Compound, Space group, Method, Result
Sc-Pt-Sn compound Sc3Pt4Sn4, Immm, r2SCAN, states at Fermi level with spin-orbit coupling 0.41 per eV per atom
VW4Cr5, P4/mmm, r2SCAN, states at Fermi level with spin-orbit coupling 0.34 per eV per atom; cohesive energy with spin-orbit coupling 5.14 eV/atom
Ca-Au-In-Ga compound CaAuInGa, C2/m, r2SCAN, states at Fermi level with spin-orbit coupling 0.28 per eV per atom
Hf4AuGaN2 (hafnium gold gallium nitride), P-6m2, r2SCAN, states at Fermi level with spin-orbit coupling 0.32 per eV per atom
VPt6Au, P4/mmm, r2SCAN, states at Fermi level with spin-orbit coupling 1.06 per eV per atom
Tl2AgF6 (thallium silver fluoride), P4_2/mnm, r2SCAN, states at Fermi level with spin-orbit coupling 0.14 per eV per atom
PaCs2Te3O12, R-3m, r2SCAN, states at Fermi level with spin-orbit coupling 0.08 per eV per atom
Th-Ru-Ga compound ThRuGa2, P2_1/m, r2SCAN, states at Fermi level with spin-orbit coupling 0.41 per eV per atom
La5Sn3Br (lanthanum tin bromide), P6_3/mcm, r2SCAN, states at Fermi level with spin-orbit coupling 0.43 per eV per atom
Rh-Pt-Zn compound RhPt2Zn8, Immm, r2SCAN, states at Fermi level with spin-orbit coupling 0.32 per eV per atom; cohesive energy with spin-orbit coupling 2.89 eV/atom
Hf-V-Ni compound Hf2VNi9, P4/mmm, r2SCAN, states at Fermi level with spin-orbit coupling 0.32 per eV per atom; cohesive energy with spin-orbit coupling 5.17 eV/atom
Sc-Ru-Au compound Sc3Ru2Au, P4/mmm, r2SCAN, states at Fermi level with spin-orbit coupling 0.39 per eV per atom
La4Sb2AsSe, P2/m, r²SCAN+rVV10, states at Fermi level with spin-orbit coupling 0.29 per eV per atom
Pd-Au-Ga compound PdAu2Ga3, Pmc2_1, r2SCAN, states at Fermi level with spin-orbit coupling 0.21 per eV per atom
Hf-Zn-Ga compound Hf3Zn2Ga4, C2/m, r2SCAN, states at Fermi level with spin-orbit coupling 0.19 per eV per atom
Pd5SnSe (palladium tin selenide), P4/mmm, r2SCAN, states at Fermi level with spin-orbit coupling 0.67 per eV per atom
Y6AsTe3S2, C2/m, r²SCAN+rVV10, states at Fermi level with spin-orbit coupling 0.31 per eV per atom
ZrHfSbP, P-3m1, r2SCAN, states at Fermi level with spin-orbit coupling 0.22 per eV per atom
Ca6IrZn2, P21/c, r2SCAN, states at Fermi level with spin-orbit coupling 0.64 per eV per atom; cohesive energy with spin-orbit coupling 2.61 eV/atom
Au-Zn-Ga compound Au6ZnGa2, C2/m, r2SCAN, states at Fermi level with spin-orbit coupling 0.28 per eV per atom
SrAu6Ge4 (strontium gold germanide), I-42m, r2SCAN, states at Fermi level with spin-orbit coupling 0.24 per eV per atom
Sr4InSnN2, Amm2, r²SCAN+rVV10, states at Fermi level with spin-orbit coupling 0.27 per eV per atom
Hf-Pt-Zn compound HfPtZn2, F-43m, r2SCAN, states at Fermi level with spin-orbit coupling 0.39 per eV per atom; cohesive energy with spin-orbit coupling 4.14 eV/atom
Mg5Sn2Ge2, Cmce, r2SCAN, states at Fermi level with spin-orbit coupling 0.17 per eV per atom